First-principles data

DFT (LDA) predicts that Sc4ZrTi2O12 (R-3, no. 148) (remark: doubtful: it includes the strain energy of another functional's geometry) has an E_f of -3.67 eV atom⁻¹.

DFT-HSE06 predicts that an ultrathin sheet of GeBi2Te4 (R3m, no. 160) (1 layer) (remark: doubtful) has an ionisation energy of 4.85 eV.

DFT-r2SCAN predicts that Cu2Ag4GaSn (Amm2, no. 38) has a mass density of 9.470 g/cm^3, a mean NN distance of 2.764 Å, a lattice constant a of 4.529 Å, a b-axis length of 5.693 Å, a cell length c of 10.16 Å and an avg. distance from Cu to its 12 NNs of 2.840 Å.

Measurements on TiCoO3 (R-3) find a density of 5 g/cm³ (rhombohedral, 298 K) and a = 5.066, c = 13.918 Å (ilmenite type, 298 K, X-ray diffraction). DFT-PBE gives TiCoO3 (R-3, no. 148) a mass density of 4.961 g/cm^3, a mean NN distance of 1.919 Å, a lattice constant a of 5.065 Å, a cell length c of 13.99 Å and an avg. distance from Co to its 6 NNs of 2.097 Å.

CHGNet 0.3.0 (machine-learned potential) gives pyrite-type PdSe2(010) surface (12.7 Å film) a γ_surf of 0.04 J/m2.

Experiment gives ZrO2 (P42/nmc) a density of 6.1 g/cm³ (tetragonal, theoretical density). DFT-PBEsol gives ZrO2 (P42/nmc, no. 137) a mass density of 6.195 g/cm^3 and an avg. distance from Zr to its 4 NNs of 2.068 Å.

PW91 predicts that Co2ZnSn (P4/mmm, no. 123) has a density of electronic states g(E) within roughly 0.2 eV on either side of the Fermi level of 0.594 states/eV per atom, an average Fermi velocity of 2.955 10⁵ m/s, a spin polarization around the Fermi energy of 17.78 % and a largest atomic spin magnetic moment of 0.258 μ_B.

DFT-PBE gives a (10-10)-oriented film of TaW2 (about 8 Å thick ({211} on the underlying cubic axes), with Re for the outermost W) an electron work function of 4.66 eV.